- MoO2F* → MoOF* + O* on Mo(110): optB88-vdW//rev-vdW-DF2 (remark: this method puts whole depositions too far uphill) energy of reaction with all species adsorbed separately -0.46 eV
- Ru(acac)(CO)* → Ru(CO)* + acac* on Ru(10-15), acac: acetylacetonate: rev-vdW-DF2 (remark: this method puts whole depositions too far uphill) energy of reaction with all species adsorbed separately -0.15 eV